Computed values

Crystal, System, Functional, Result
gaseous GaEtCl⁻, "singlet, anion of: chloro(ethyl)gallium", ωB97X-D3(BJ), zero point energy (ZPE) 1.739 eV
gaseous MoCp(OMe), name: (cyclopentadienyl)(methoxo)molybdenum, ωB97X-D3(BJ), zero point energy (ZPE) 3.418 eV
gaseous MoCl3, name: molybdenum trichloride, ωB97X-D3(BJ), zero point energy (ZPE) 0.097 eV
gaseous Ru(CO)2(CNMe)⁻, "doublet, anion of: dicarbonyl(methyl isocyanide)ruthenium", ωB97X-D3(BJ), zero point energy (ZPE) 1.698 eV
gaseous AlH2I⁻, "doublet, anion of: dihydridoiodoaluminium", ωB97X-D3(BJ), zero point energy (ZPE) 0.343 eV
gaseous Ni(NMe2)⁺, "triplet, cation of: (dimethylamido)nickel", ωB97X-D3(BJ), zero point energy (ZPE) 2.193 eV
gaseous ZnCl2(NH3)⁺, "doublet, cation of: amminedichlorozinc", ωB97X-D3(BJ), zero point energy (ZPE) 1.128 eV; ω_min (harmonic) 14 cm-1; maximum harmonic vibrational wavenumber 3548 cm-1
gaseous MoOBr2⁺, "doublet, cation of: dibromooxomolybdenum", ωB97X-D3(BJ), zero point energy (ZPE) 0.145 eV
gaseous Sn(OtBu)4⁺, "doublet, rearranged, cation of: tetrakis(tert-butoxo)tin", ωB97X-D3(BJ), zero point energy (ZPE) 13.718 eV
gaseous YHEt2⁺, "doublet, rearranged, cation of: diethylhydridoyttrium", ωB97X-D3(BJ), zero point energy (ZPE) 3.538 eV
gaseous RhCp(CO)(PMe3), name: carbonyl(cyclopentadienyl)(trimethylphosphine)rhodium, ωB97X-D3(BJ), zero point energy (ZPE) 5.694 eV
gaseous VF, name: vanadium monofluoride, ωB97X-D3(BJ), zero point energy (ZPE) 0.041 eV; harmonic wave number ν̃_harm 663 cm-1